Computed values

At the DFT-r2SCAN level, ScPt2Cu intermetallic (P4/mmm) shows a bulk modulus B of 186 GPa. According to DFT-r2SCAN, CaLaMg2 intermetallic (P4/mmm) has an unscreened intraband plasma energy of 2.38 eV, a minimum principal-axis bare plasma energy ħω_p,min of 2.00 eV, a lowest bulk plasmon energy of 10.15 eV, a plasmonic quality factor −ε1/ε2 at 633 nm of 0.43, a percentage of solar radiation absorbed by an opaque slab of 37 % and a visible transmittance T_vis at a film thickness of 10 nm of 34 %. According to DFT-r2SCAN, Fe3Al intermetallic (I4/mmm) has a worst-axis resistivity scaling figure of merit ρ0 × λ of 13.1 ×10⁻¹⁶ Ω m² and a spin polarization of the current of 77 %. At the DFT-r2SCAN level, TiHfON2 (I4mm) shows a volume per atom of 15.7 A^3/atom. According to DFT-r2SCAN, Sc3Cu2Zn7 intermetallic (R-3m) has a L* (CIELAB colour) of 74, a CIELAB a* of 11, a yellowness (b*) of 8 and a C* of 14. At the DFT-r2SCAN level, the magnesium titanium nitride MgTi3N4 (Cmmm) shows an average interband ε₂ between 800 and 2500 nm of 5.5. According to DFT-r2SCAN, Zr5Ga3 intermetallic (P6_3/mcm) has a bulk modulus B of 113 GPa. At the DFT-r2SCAN level, Y3VPt12 intermetallic (P4/mmm) shows a logarithmic volume derivative of the magnetic moment of 2.85 and a bulk modulus (K) of 198 GPa. According to DFT-HSE06, the zinc palladium fluoride Zn2PdF6 (P-31m) has a calculated smallest direct gap of 4.23 eV. According to DFT-r2SCAN, Ti3Ru4In intermetallic (R-3m) has a Vzz at the In nucleus of 1.88 ×10²¹ V/m², an EFG asymmetry parameter η at the In site of 0.00, an absolute value of the nuclear quadrupole coupling constant of indium of 35.1 MHz and a highest pure quadrupole resonance frequency of indium of 5.85 MHz. According to DFT-r2SCAN, the molybdenum boride Mo3B2 (Immm) has a calculated energy band gap of 0.00 eV. At the DFT-HSE06 level, Hf2ZrCu4Ge4 (Immm) shows a calculated energy band gap of 0.00 eV. According to r²SCAN+rVV10, C14H15NO4 (C2/c) has a VB1–VB2 splitting of 0.00 eV. At the r²SCAN+rVV10 level, the calcium platinum antimonide Ca6PtSb2 (P-62m) shows a net magnetization of 0.08 μB/atom. According to DFT-r2SCAN, WNiPt3 intermetallic (C2/c) has a worst-axis resistivity scaling figure of merit ρ0 × λ of 20.6 ×10⁻¹⁶ Ω m². At the DFT-r2SCAN level, Tc2Ba6ON6 (R-3) shows a Vzz at the Ba nucleus of 7.55 ×10²¹ V/m², an EFG asymmetry parameter η at the Ba site of 0.90, an absolute value of the nuclear quadrupole coupling constant of barium of 43.1 MHz, a highest pure quadrupole resonance frequency of barium of 24.3 MHz, a Vzz at the Tc nucleus of 23.9 ×10²¹ V/m² and an EFG asymmetry parameter η at the Tc site of 0.12. At the r²SCAN+rVV10 level, the silver mercury chloride Ag2HgCl4 (I-42m) shows an energy above the ground-state hull of 87 meV atom⁻¹, an E_coh of 2.42 eV per atom, a ρ of 5.04 g/cc and a heat of formation with spin-orbit effects included of -0.656 eV per atom. At the DFT-r2SCAN level, MnFe4Pt15 intermetallic (P4/mmm) shows a volume per atom of 14.7 A^3/atom. According to DFT-r2SCAN, Fe2Rh3Ir3 intermetallic (Pmmm) has an ωp of 3.96 eV, a vF,rms of 3.07 ×10⁵ m/s, an electrical resistivity times electron MFP of 11.1 ×10⁻¹⁶ Ω m², a minimum unscreened plasma frequency of 3.56 eV, a largest principal plasma frequency of 4.29 eV and a resistivity × MFP along the best axis of 9.42 ×10⁻¹⁶ Ω m². At the DFT-r2SCAN level, Au2Zn5 intermetallic (C2/c) shows an elastic constant C46 of 3.2 GPa. At the r²SCAN shifted to the HSE06 gap level, the barium copper oxide BaCu2O3 (Cmmm) shows a n (E ∥ a, λ = 589 nm) of 3.18, a RI at 589 nm (along b) of 2.36 and a real part of the refractive index for E ∥ c at 589 nm of 1.88. At the r²SCAN+rVV10 level, the francium lithium magnesium sulfide FrLiMgS2 (I-4m2) shows an absolute value of the nuclear quadrupole coupling constant of sulfur of 4.36 MHz and a highest pure quadrupole resonance frequency of sulfur of 2.30 MHz. At the DFT-r2SCAN level, the lithium silver fluoride LiAgF4 (C2/m) shows an energy above the ground-state hull of 10 meV atom⁻¹, an E_coh of 3.21 eV per atom and a ρ of 4.32 g/cc. At the r²SCAN+rVV10 level, the rubidium aluminum uranium sulfide RbAlUS4 (P-1) shows an electron density-of-states effective mass of 2.6 m_e, an effective conduction band density of states (300 K) of 1e+20 per cm³, an energy separation to the next conduction band of the same spin of 0.18 eV, an absolute energy difference between the majority- and minority-spin conduction band edges of 1.01 eV, a hole mass of 30 m_e and a valence-band density-of-states effective mass of 11 m_e.